Simulation summary

| Compound | System | Theory | Remark | Result |
|---|---|---|---|---|
| gas-phase silylation Ni(Me-amd)2 + Si2H6 → Ni(Me-amd)(SiH3) + SiH3N(C(CH3)(NCH3))(CH3) | Me-amd: N,N'-dimethylacetamidinate | ωB97X-D3(BJ) | spin-contaminated | TS entropy at 298 K and 1 bar relative to separated reactants (singlet pathway, step 2 of 2) -190.4 J/(mol K); zero-point correction to the barrier measured from the separated reactants for step 2 of 2 on the singlet pathway 11.3 kJ mol⁻¹ |
| gas-phase ligand exchange Rh(EtCp)(cod) + AlCl3 → Rh(cod)Cl + Al(EtCp)Cl2 | cod: 1,5-cyclooctadiene | ωB97X-D3(BJ) | - | TS entropy at 298 K and 1 bar relative to separated reactants (singlet pathway, step 1 of 2) -187.7 J/(mol K); zero-point correction to the barrier measured from the separated reactants for step 1 of 2 on the singlet pathway 3.0 kJ mol⁻¹ |
| gas-phase oxidative addition Rh(MeCp) + CH4 → RhH(MeCp)(CH3) | - | ωB97X-D3(BJ) | - | TS entropy at 298 K and 1 bar relative to separated reactants (singlet pathway, step 2 of 2) -146.4 J/(mol K); zero-point correction to the barrier measured from the separated reactants for step 2 of 2 on the singlet pathway -2.4 kJ mol⁻¹ |
| gas-phase conversion of Ta(OH)2Br3 to Ta(OH)3Br2 via protonolysis by H2O with release of HBr | - | ωB97X-D3(BJ) | - | TS entropy at 298 K and 1 bar relative to separated reactants (singlet pathway, step 1 of 2) -161.0 J/(mol K); zero-point correction to the barrier measured from the separated reactants for step 1 of 2 on the singlet pathway 7.7 kJ mol⁻¹ |
| gas-phase conversion of Ir(CH3O)F5 to Ir(CH3O)2F4 via protonolysis by CH3OH with release of HF | - | ωB97X-D3(BJ) | - | transition-state entropy at 298 K and 1 bar (relative to the separated reactants, quartet path, step 2 of 2) -142.5 J/(mol K); zero-point contribution to the transition-state enthalpy (relative to the separated reactants, quartet path, step 2 of 2) -8.3 kJ/mol |
| gas-phase ligand-exchange reaction In(C2H5)2F + Zn(C2H5)2 → In(C2H5)3 + Zn(C2H5)F | - | ωB97X-D3(BJ) | - | singlet-path TS entropy at 298 K and 1 bar with respect to infinitely separated reactants -200.9 J/(mol K); ZPE(TS) − ZPE(reactants), singlet path, reactants at infinite separation 2.7 kJ mol⁻¹ |
| gas-phase ligand exchange NbCp(CO)4 + AlCl3 → NbCl(CO)4 + AlCpCl2 | - | ωB97X-D3(BJ) | - | TS entropy at 298 K and 1 bar relative to separated reactants (singlet pathway, step 1 of 2) -192.6 J/(mol K); zero-point correction to the barrier measured from the separated reactants for step 1 of 2 on the singlet pathway 0.6 kJ mol⁻¹ |
| reaction of Rh(hfac)(CO)2 with AlH(CH3)2 in the gas phase to give RhH(CO)2 and Al(hfac)(CH3)2 | hfac: hexafluoroacetylacetonate | ωB97X-D3(BJ) | - | TS entropy at 298 K and 1 bar relative to separated reactants (singlet pathway, step 2 of 2) -185.5 J/(mol K); zero-point correction to the barrier measured from the separated reactants for step 2 of 2 on the singlet pathway 7.3 kJ mol⁻¹ |
| the gas-phase ligand exchange Ni(CH2CHCH2)2 + SiH3N(CH3)2 → Ni(CH2CHCH2)(N(CH3)2) + SiH3CH2CHCH2 | - | ωB97X-D3(BJ) | - | TS entropy at 298 K and 1 bar relative to separated reactants (singlet pathway, step 1 of 2) -209.1 J/(mol K); zero-point correction to the barrier measured from the separated reactants for step 1 of 2 on the singlet pathway 10.2 kJ mol⁻¹ |